We ran PBEsol+DMFT on TiMnIrPd (P42/mmc) and found that its largest screened d-shell local moment in the paramagnetic phase is 3.514 μ_B and its maximum instantaneous local moment of a d shell is 3.685 μ_B.

When Mn$_3$WO$_6$ (R$\bar{3}$) (under uniaxial strain of -1.5% in the [11$\bar{2}$0] direction, other dimensions fixed) is calculated with PBEsol+DMFT (remark: not the ground state), the largest screened d-shell local moment in the paramagnetic phase is 4.819 μ_B and the maximum instantaneous local moment of a d shell is 4.837 μ_B.

When NbPt4Se8Te2 (P3m1) is calculated with PBEsol+DMFT, the largest screened d-shell local moment in the paramagnetic phase is 0.361 μ_B, the maximum instantaneous local moment of a d shell is 1.788 μ_B and the mass enhancement factor is 1.153.

We ran PBEsol+DMFT on Hf$_6$CoTe$_2$ (P$\bar{6}$2m) and found that its largest screened d-shell local moment in the paramagnetic phase is 0.073 μ_B, its maximum instantaneous local moment of a d shell is 1.440 μ_B and its mass enhancement factor is 1.040.

When CuO$_2$F (C222$_1$) is calculated with PBEsol+DMFT, the largest screened d-shell local moment in the paramagnetic phase is 0.104 μ_B, the maximum instantaneous local moment of a d shell is 0.915 μ_B and the mass enhancement factor is 1.465.

We ran PBEsol+DMFT on MnFe$_2$Ni (P4/mmm) (under biaxial strain of +0.8% in the (001) plane) and found that its largest screened d-shell local moment in the paramagnetic phase is 1.131 μ_B, its maximum instantaneous local moment of a d shell is 2.190 μ_B and its mass enhancement factor is 2.367.

When Mo2GaC MAX phase (P63/mmc) (-0.75% uniaxial strain along [11-20]) is calculated with PBEsol+DMFT, the largest screened d-shell local moment in the paramagnetic phase is 0.130 μ_B, the maximum instantaneous local moment of a d shell is 1.746 μ_B and the mass enhancement factor is 1.102.

We ran PBEsol+DMFT on MnSe (Cmcm) (remark: not the ground state) and found that its largest screened d-shell local moment in the paramagnetic phase is 4.463 μ_B and its maximum instantaneous local moment of a d shell is 4.508 μ_B.